HSE06 (partly with r2SCAN force constants) + T-matrix and Boltzmann transport run on monoclinic HfO2 (space group P21/c), interstitial As, charge +3, no free-carrier scattering, 1e20 defects/cm³, averaged over directions (remark: the same calculation in r2SCAN missed its lab check on dopants that give free carriers; the defect's scattering is probably a little low; the host's anharmonic force constants fit less well than usual) finished: lattice thermal conductivity at room temperature with a boundary scattering length of 20 nm = 4.18 W/mK, lattice thermal conductivity at room temperature with a boundary scattering length of 100 nm = 6.05 W/mK, lattice thermal conductivity at room temperature with a boundary scattering length of 1000 nm = 8.36 W/mK
PBEsol (partly with r2SCAN force constants) + T-matrix and Boltzmann transport run on wurtzite GaN (space group P63mc), interstitial Al, charge +1, no free-carrier scattering, 1e20 defects/cm³ (remark: the same calculation in r2SCAN missed its lab check on dopants that give free carriers; the defect's scattering is probably a little low; rough, as an atom is too loosely held to be harmonic) finished: lattice thermal conductivity perpendicular to the c axis at room temperature = 82.3 W/mK, c-axis lattice thermal conductivity κ_L at room temperature = 81.4 W/mK
HSE06 (partly with r2SCAN force constants) + T-matrix and Boltzmann transport run on beta-silicon carbide, Na_C center, q = +2, S = 1/2, Na relaxed off-site, no electron-phonon scattering, defect density 1e20 cm⁻³ (remark: the same calculation in r2SCAN missed its lab check on dopants that give free carriers; leaves out scattering by the defect's spin or reorientation; from a small supercell, whose images affect the defect strongly; rough, as an atom is too loosely held to be harmonic) finished: κ_lat at room temperature with the defects modeled as pure mass disorder = 492 W/mK
r2SCAN + T-matrix and Boltzmann transport run on rutile SnO2 (space group P42/mnm), Fe on Sn's site, charge -1, 5 unpaired electrons, no free-carrier scattering, averaged over directions (remark: this method missed its lab check on dopants that give free carriers; the defect's scattering is probably a little low; leaves out scattering by the defect's spin or reorientation) finished: lattice thermal conductivity at room temperature for a defect concentration of 1 × 10¹⁷ cm⁻³ = 47.1 W/mK, κ_L at room temperature with 1 × 10¹⁸ defects/cm³ = 47.1 W/mK, phonon contribution to the thermal conductivity at room temperature with 1 × 10¹⁹ defects per cm³ = 46.7 W/mK, κ_L at room temperature with 1 × 10²⁰ defects/cm³ = 43.3 W/mK, κ_lat(300 K) at a defect concentration of 1×10²¹ cm⁻³ = 28.6 W/mK
r2SCAN + T-matrix and Boltzmann transport run on B3 aluminum phosphide, Fe_Al center, neutral charge state, spin moment 5 μ_B, defect density 1×10²⁰ cm⁻³ (remark: this method missed its lab check; leaves out scattering by the defect's spin or reorientation) finished: lattice thermal conductivity at room temperature with a boundary scattering length of 20 nm = 11.9 W/mK, lattice thermal conductivity at room temperature with a boundary scattering length of 100 nm = 24.9 W/mK, lattice thermal conductivity at room temperature with a boundary scattering length of 1000 nm = 44.3 W/mK
PBEsol (partly with r2SCAN force constants) + T-matrix and Boltzmann transport run on c-boron nitride, Mo_i center, neutral, defect concentration 1 × 10²⁰ cm⁻³ (remark: the same calculation in r2SCAN missed its lab check; from a small supercell, whose images affect the defect strongly) finished: lattice thermal conductivity at room temperature with a boundary scattering length of 20 nm = 43.6 W/mK, lattice thermal conductivity at room temperature with a boundary scattering length of 100 nm = 78.1 W/mK, lattice thermal conductivity at room temperature with a boundary scattering length of 1000 nm = 105 W/mK
r2SCAN + T-matrix and Boltzmann transport run on β-gallium(III) oxide (space group C2/m), Mn_Ga center, Ga octahedral site, charge state 0, 4 unpaired spins, defect density 1×10²⁰ cm⁻³, lattice parameters b < c < a (remark: this method missed its lab check; leaves out scattering by the defect's spin or reorientation) finished: κ_ph (∥ a, 300 K) = 13.3 W/mK, lattice contribution to the thermal conductivity along [010] at room temperature = 21.2 W/mK, lattice thermal conductivity perpendicular to the ab plane at room temperature = 17.3 W/mK
PBEsol (partly with r2SCAN force constants) + T-matrix and Boltzmann transport run on wurtzite zinc oxide, Sb_Zn center, q = +2, spin 1/2, defects at 1×10²⁶ m⁻³, phonon-electron scattering omitted, mean over crystal directions (remark: the same calculation in r2SCAN missed its lab check on dopants that give free carriers; the defect's scattering is probably a little low; leaves out scattering by the defect's spin or reorientation) finished: κ_lat at room temperature with the defect modeled as a pure force-constant perturbation = 24.0 W/mK
r2SCAN + T-matrix and Boltzmann transport run on β-silicon nitride, Pt_i center, neutral defect, directionally averaged (remark: this method missed its lab check; may not be converged in the phonon mesh; the change in the bonds probably reaches beyond the atoms calculated; this method makes the pure crystal's conductivity far too high) finished: lattice thermal conductivity at room temperature for a defect concentration of 1 × 10¹⁷ cm⁻³ = 203 W/mK, κ_L at room temperature with 1 × 10¹⁸ defects/cm³ = 197 W/mK, phonon contribution to the thermal conductivity at room temperature with 1 × 10¹⁹ defects per cm³ = 175 W/mK, κ_L at room temperature with 1 × 10²⁰ defects/cm³ = 103 W/mK, κ_lat(300 K) at a defect concentration of 1×10²¹ cm⁻³ = 28.0 W/mK
r2SCAN + T-matrix and Boltzmann transport run on zinc-blende GaSb (space group F-43m), Cl on Sb's site, charge +2, no free-carrier scattering (remark: this method missed its lab check on dopants that give free carriers; the defect's scattering is probably a little low; rough, as an atom is too loosely held to be harmonic) finished: lattice thermal conductivity at room temperature for a defect concentration of 1 × 10¹⁷ cm⁻³ = 35.3 W/mK, κ_L at room temperature with 1 × 10¹⁸ defects/cm³ = 30.5 W/mK, phonon contribution to the thermal conductivity at room temperature with 1 × 10¹⁹ defects per cm³ = 20.3 W/mK, κ_L at room temperature with 1 × 10²⁰ defects/cm³ = 9.02 W/mK, κ_lat(300 K) at a defect concentration of 1×10²¹ cm⁻³ = 2.72 W/mK
HSE06 (partly with r2SCAN force constants) + Boltzmann transport (3- and 4-phonon and isotope scattering) run on monoclinic ZrO2 (space group P21/c), axes a < b < c (remark: not checked against measurements; the host's anharmonic force constants fit less well than usual) finished: lattice contribution to the thermal conductivity along [010] at room temperature = 11.7 W/mK [observed: thermal conductivity = 7.1 W/(m K) (monoclinic, ceramic, 298 K, undoped)]
PBEsol (partly with r2SCAN force constants) + T-matrix and Boltzmann transport run on ZnInGaO4 (indium gallium zinc oxide) (space group R3m), Sb_Zn center, ordered model, q = +2, 1 unpaired electron(s), no phonon–free-carrier scattering, 1×10²⁰ cm⁻³ defects, direction-averaged (remark: the same calculation in r2SCAN missed its lab check on dopants that give free carriers; leaves out scattering by the defect's spin or reorientation; the real, disordered material conducts heat much less well) finished: κ_lat at room temperature with the defects modeled as pure mass disorder = 20.4 W/mK
r2SCAN + T-matrix and Boltzmann transport run on zinc blende gallium arsenide (space group F-43m), P_i center, -1 charge state, 1 × 10²⁰ defects per cm³, excluding phonon scattering by free carriers (remark: this method missed its lab check on dopants that give free carriers; the defect's scattering is probably a little low) finished: lattice thermal conductivity at room temperature with a boundary scattering length of 20 nm = 5.06 W/mK, lattice thermal conductivity at room temperature with a boundary scattering length of 100 nm = 8.81 W/mK, lattice thermal conductivity at room temperature with a boundary scattering length of 1000 nm = 13.2 W/mK
r2SCAN + T-matrix and Boltzmann transport run on wurtzite aluminum nitride, Ru_i center, defects of charge +2 at 1×10²⁰ cm⁻³, no scattering by free electrons or holes, mean over crystal directions (remark: this method missed its lab check on dopants that give free carriers; the defect's scattering is probably a little low) finished: phonon thermal conductivity at room temperature including only the defect's force-constant perturbation and not its mass = 189 W/mK
PBEsol (partly with r2SCAN force constants) + T-matrix and Boltzmann transport run on zinc blende aluminum antimonide, Ti_Al center, defect conc. 1E20/cm3, q = -1, 2 unpaired e⁻, excl. free-carrier scattering (remark: the same calculation in r2SCAN missed its lab check on dopants that give free carriers; the defect's scattering is probably a little low; leaves out scattering by the defect's spin or reorientation) finished: κ_lat at room temperature with the defect modeled as a pure force-constant perturbation = 22.2 W/mK
r2SCAN + T-matrix and Boltzmann transport run on MgO (space group Fm-3m), interstitial C, charge +4, no free-carrier scattering, 1e20 defects/cm³ (remark: this method missed its lab check on dopants that give free carriers; the defect's scattering is probably a little low) finished: lattice thermal conductivity at room temperature with a boundary scattering length of 20 nm = 13.2 W/mK, lattice thermal conductivity at room temperature with a boundary scattering length of 100 nm = 19.1 W/mK, lattice thermal conductivity at room temperature with a boundary scattering length of 1000 nm = 25.5 W/mK
HSE06 (partly with r2SCAN force constants) + T-matrix and Boltzmann transport run on wurtzite indium nitride (space group P63mc), Y_In center, charge state 0, defect concentration 1×10²⁰ cm⁻³, orientational average (remark: the same calculation in r2SCAN missed its lab check) finished: lattice thermal conductivity at room temperature with a boundary scattering length of 20 nm = 12.2 W/mK, lattice thermal conductivity at room temperature with a boundary scattering length of 100 nm = 31.3 W/mK, lattice thermal conductivity at room temperature with a boundary scattering length of 1000 nm = 64.4 W/mK
HSE06 (partly with r2SCAN force constants) + T-matrix and Boltzmann transport run on zinc blende Ge0.5Si0.5 (space group F-43m), Au_i center, ordered host, 1×10²⁰ defects per cm³ in charge state +1, excluding free-carrier scattering (remark: the same calculation in r2SCAN missed its lab check on dopants that give free carriers; may not be converged in the phonon mesh; the real, disordered material conducts heat much less well; rough, as an atom is too loosely held to be harmonic) finished: lattice thermal conductivity at room temperature with a boundary scattering length of 20 nm = 6.99 W/mK, lattice thermal conductivity at room temperature with a boundary scattering length of 100 nm = 12.4 W/mK, lattice thermal conductivity at room temperature with a boundary scattering length of 1000 nm = 18.0 W/mK
HSE06 (partly with r2SCAN force constants) + T-matrix and Boltzmann transport run on zinc-blende BP (space group F-43m), W on B's site, neutral, 1 unpaired electron (remark: the same calculation in r2SCAN missed its lab check; leaves out scattering by the defect's spin or reorientation; rough, as its electronic state depends on the k-points; the force constants are rough) finished: lattice thermal conductivity at room temperature for a defect concentration of 1 × 10¹⁷ cm⁻³ = 526 W/mK, κ_L at room temperature with 1 × 10¹⁸ defects/cm³ = 476 W/mK, phonon contribution to the thermal conductivity at room temperature with 1 × 10¹⁹ defects per cm³ = 313 W/mK, κ_L at room temperature with 1 × 10²⁰ defects/cm³ = 112 W/mK
r2SCAN + T-matrix and Boltzmann transport run on ZnTe (space group F-43m), B on Zn's site, charge +1, no free-carrier scattering, 1e20 defects/cm³ (remark: this method missed its lab check on dopants that give free carriers) finished: κ_lat at room temperature with the defects modeled as pure mass disorder = 16.6 W/mK
r2SCAN + T-matrix and Boltzmann transport run on zinc blende ZnSe (space group F-43m), As_Se center, -1 charge state, 1 × 10²⁰ defects per cm³, excluding phonon scattering by free carriers (remark: this method missed its lab check on dopants that give free carriers; the defect's scattering is probably a little low; the change in the bonds probably reaches beyond the atoms calculated) finished: κ_lat at room temperature with the defect modeled as a pure force-constant perturbation = 17.2 W/mK
r2SCAN + T-matrix and Boltzmann transport run on cubic boron arsenide (space group F-43m), Fe_i center, charge state +1, 3 unpaired electrons, free-carrier scattering neglected (remark: this method missed its lab check on dopants that give free carriers; leaves out scattering by the defect's spin or reorientation; rough, as its electronic state depends on the k-points) finished: lattice thermal conductivity at room temperature for a defect concentration of 1 × 10¹⁷ cm⁻³ = 1410 W/mK, κ_L at room temperature with 1 × 10¹⁸ defects/cm³ = 1140 W/mK, phonon contribution to the thermal conductivity at room temperature with 1 × 10¹⁹ defects per cm³ = 469 W/mK, κ_L at room temperature with 1 × 10²⁰ defects/cm³ = 138 W/mK, κ_lat(300 K) at a defect concentration of 1×10²¹ cm⁻³ = 56.9 W/mK
PBEsol (partly with r2SCAN force constants) + T-matrix and Boltzmann transport run on diamond-cubic Ge (space group Fd-3m), interstitial Co, charge +1, 2 unpaired electrons, no free-carrier scattering (remark: the same calculation in r2SCAN missed its lab check on dopants that give free carriers; leaves out scattering by the defect's spin or reorientation; the host's gap nearly or wholly closes in this functional; sensitive to a small gap between the defect's levels) finished: lattice thermal conductivity at room temperature for a defect concentration of 1 × 10¹⁷ cm⁻³ = 49.9 W/mK, κ_L at room temperature with 1 × 10¹⁸ defects/cm³ = 49.4 W/mK, phonon contribution to the thermal conductivity at room temperature with 1 × 10¹⁹ defects per cm³ = 45.8 W/mK, κ_L at room temperature with 1 × 10²⁰ defects/cm³ = 33.6 W/mK, κ_lat(300 K) at a defect concentration of 1×10²¹ cm⁻³ = 17.2 W/mK